DFT results

| Formula | System | Method | Remark | Result |
|---|---|---|---|---|
| La-doped polar orthorhombic Hf<sub>0.5</sub>Zr<sub>0.5</sub>O<sub>2</sub> (Pca2₁) with La on 6.25% of cation sites and charge-compensating vacancies on 1.56% of O sites | (111) film at +1% biaxial strain, one quasi-random Hf15Zr15La2O63 cell | r2SCAN+rVV10 | - | volume per cation site 34.56 Å³; mean polar displacement of the anions from their fluorite sites 0.269 Å; mean in-plane stress (positive if tensile) 3.5 GPa |
| vacancy-compensated Ca-doped Hf<sub>0.5</sub>Zr<sub>0.5</sub>O<sub>2</sub> (monoclinic, P21/c) with 3.12% Ca on cation sites and 1.56% vacancies on O sites | clamped to the polar phase's (111) plane at -1% biaxial strain, in its own lowest orientation, one quasi-random Zr16Hf15CaO63 cell | r2SCAN+rVV10 | the monoclinic phase is strongly distorted | volume per cation site 34.89 Å³; mean in-plane stress (positive if tensile) 0.2 GPa |